Simulation summary

Task: estimate the PET-OMat-S (machine-learned potential) result for cadmium thiochromite thiospinel.
Answer: bulk modulus 77 GPa

Task: estimate the GGA-PBE result for Ti4AlN5 [R-3m].
Answer: density of states within about 0.4 eV of the Fermi energy 0.325 states/eV per atom

Task: estimate the HSEsol result for ScGa2Al3N6 [C2/m].
Answer: theoretical bandgap energy 4.06 eV

Task: estimate the r²SCAN result for neutral interstitial arsenic in In6AlAs7 [I-4m2] (pure-element reservoirs, 28-atom supercell) (remark: doubtful: it includes the strain energy of another functional's geometry).
Answer: defect formation energy 2.97 eV

Q: What does LDA give for the (1 0 0) face of Ge5Si [I-4m2] (slab thickness 6.1 Å, H-passivated) (remark: doubtful: it includes the strain energy of another functional's geometry)?
A: The γ (relative to bulk and molecular H2) is 0.157 J/m^2.

Q: What does HSE06@PBE give for CuAu-ordered AlGaAs2 [P-4m2]?
A: The theoretical bandgap energy is 1.62 eV.

Q: What does GGA-PBE give for a silicon substitutional on gallium (next to 6 Ga, 2 Hf and 4 Ti) in ordered Hf0.5Ti0.5Ga2 [I-4m2] (1 out of 16)?
A: The density of states within about 0.4 eV of the Fermi energy is 0.384 states/eV per atom.

Q: What does PBEsol+D3(BJ) give for the (1 1 0) face of ordered Ba0.5Ca0.5 [Pm-3m] (19.6 Å thick film)?
A: The E_vac − E_F is 2.47 eV.

Q: What does r2SCAN+D3(BJ) give for a barium substitutional on lanthanum (site 2 of 2) in cubic lanthanum sesquioxide [Ia-3] (1 out of 16)?
A: The substitutional energy is 4.56 eV.

Task: estimate the WC result for the (11-20) face of IrCu [P-6m2] (4.0 Å thick film) (remark: doubtful: it includes the strain energy of another functional's geometry).
Answer: specific surface energy 2.69 J/m^2

Task: estimate the PBE+D3 result for a sheet of AlGa5Se6 (remark: doubtful: it includes the strain energy of another functional's geometry).
Answer: formation energy per atom -0.57 eV atom⁻¹

Q: What does PW91 give for a neutral oxygen vacancy (2-fold site) in magnesium metavanadate (MgV2O6) [Amm2] (pure-element reservoirs, 36-atom supercell) (remark: doubtful: it includes the strain energy of another functional's geometry)?
A: The defect formation energy is 4.96 eV.

Q: What does r2SCAN+D3(BJ) give for Ge2SiN4 [Pm]?
A: The theoretical widest gap in the density of states around E_F is 3.506 eV and the theoretical energy separation between the highest filled and lowest empty states is 3.506 eV.

Task: estimate the GGA-PBEsol result for the (11-20) face of InGaAlSb3 [P3m1] (8.9 Å thick film).
Answer: average nearest-neighbor distance ⟨d_NN⟩ 2.680 Å, film thickness measured between the outermost atomic centers 7.652 Å and closest atom–atom distance 2.630 Å

Task: estimate the GGA-PBE result for neutral interstitial hydrogen in wurtzite aluminum monophosphide [P63mc] (supercell of 36 atoms, under phosphorus-rich conditions) (remark: doubtful: it includes the strain energy of another functional's geometry).
Answer: defect formation energy 2.23 eV

Task: estimate the GGA-PBEsol result for the (10-10) surface of TiTaC2 [R-3m] (5.4 Å film).
Answer: average nearest-neighbor distance ⟨d_NN⟩ 2.015 Å, film thickness measured between the outermost atomic centers 4.213 Å and closest atom–atom distance 2.005 Å

Q: What does LDA give for the (1 1 0) face of AuCu2Sn3 [C2/m] (12.4 Å thick film) (remark: doubtful: it includes the strain energy of another functional's geometry)?
A: The specific surface energy is 1.12 J/m^2.

Task: estimate the PBE+D3(BJ) result for Cd3Br5Cl [Cm].
Answer: average electron effective mass 0.29 mₑ

Task: estimate the MACE-MPA-0 (machine-learned potential) result for Pr2TiAlO6 [R-3].
Answer: formation energy per atom -3.33 eV atom⁻¹

Q: What does GGA-PBE give for the (1 0 0) face of Si2CGe [Pmn21] (8.6 Å thick film)?
A: The valence band maximum below the vacuum level is 4.74 eV.

Q: What does PET-OMat-S+D3(BJ) (machine-learned potential) give for ordered InSb0.25As0.75 [P-43m]?
A: The formation energy per atom is -0.12 eV atom⁻¹.

Q: What does PW91 give for the (1 1 0) face of Mn2NiAg [P4/mmm] (8.1 Å thick film) (remark: doubtful: it includes the strain energy of another functional's geometry)?
A: The specific surface energy is 1.49 J/m^2.

Task: estimate the r2SCAN+rVV10 result for the (11-20) face of VWCN [R3m] (7.5 Å thick film) (remark: doubtful: it includes the strain energy of another functional's geometry).
Answer: specific surface energy 2.73 J/m^2

Q: What does HSE06@PBE give for RbMg4YSb4 [P2/m]?
A: The theoretical bandgap energy is 0.87 eV.